Calculations on C2 Nb1 Ta1 [#174] with PBEsol yield a formation enthalpy of -0.11 eV per atom.

With PBE+U, we obtain for Eu1 S4 Si1 Sr1 [#11] a volume of 24.8 Å³/atom.

Calculations on cobalt (Co) [#225] (FM ordering) with WC yield a magnetization M of 1.64 μ_B/atom. Experimentally, Co (fcc, Fm-3m) has a saturation moment per atom of 1.7 μB (approximate value).

With r2SCAN, we obtain for C1 N2 Nb4 Ta2 [#5] ([001] axis strained uniaxially by +1%) an a-axis lattice constant of 5.322 Å, a length of lattice vector b of 9.220 Å, a unit cell dimension c of 4.997 Å, a ρ_calc of 10.48 g/cc, a mean nearest-neighbour distance of 2.167 Å and a d_min(Nb–first shell) of 2.172 Å.

Calculations on GaSc2N3 [P3m1] with PET-MAD-S 1.6 (machine-learned potential) yield a formation enthalpy of -1.47 eV per atom.

Calculations on O6 Pb2 Sn1 Zr1 [#160] (at a pressure of 2.5 GPa) with LDA yield a volume change of -1.629 %.

Calculations on Ca2 O6 Pb1 Sn1 [#123] with PBEsol (remark: doubtful) yield an electronic DOS in a window of about ±0.2 eV centered on the Fermi energy of 0.016 states/eV per atom.

Calculations on As1 Mn1 Na1 O4 [#62] with LDA (remark: not the ground state) yield a magnetization M of 0.71 μ_B/atom.

Calculations on Hf1 O7 Sr3 Ti1 [#107] (+1% (110) biaxial strain) with PBEsol yield a calculated band-gap energy of 1.82 eV.

With PET-MAD-S 1.6 (machine-learned potential), we obtain for Mo6AgS8 [R-3] (+0.75% uniaxial strain along [1-100]) a strain-induced change in total energy of 0.072 meV atom⁻¹ and a stress along the uniaxial loading direction (positive for tension) of 0.257 GPa.

Calculations on TaReS2Se2 [P3m1] with r2SCAN+rVV10 yield a volume of 20.0 Å³/atom.

Calculations on Ga2 In1 O6 Sc1 [#146] (uniaxial ε_[11̄00] = +2%, ε_⊥ = 0) with PBEsol yield a mean nearest-neighbour distance of 1.979 Å, a d_min(In–first shell) of 2.120 Å and a longest In bond length in the first coordination shell of 2.267 Å.

With PBEsol, we obtain for In2AlP2As [Cm] (+2% uniaxial strain along [010]) a softest optical mode frequency at q = 0 (negative if unstable) of 60.30 1/cm.

With PBEsol, we obtain for HfGe3O8 [C2/m] a ρ_calc of 7.088 g/cc, a mean nearest-neighbour distance of 1.918 Å, an a-axis lattice constant of 9.007 Å, a length of lattice vector b of 6.002 Å, a unit cell dimension c of 4.545 Å and a lattice angle β of the conventional cell of 91.00 deg.

Calculations on CuAu-I ordered InGaAs₂ [#115] with HSE06 yield a calculated direct band gap of 0.393 eV. When Ga0.5In0.5As (alloy, F-43m) is measured, the band gap is 0.75 eV.

Calculations on Ge1 Hf2 N4 [#6] with PET-OMAD-S (machine-learned potential) yield a formation enthalpy of -1.07 eV per atom.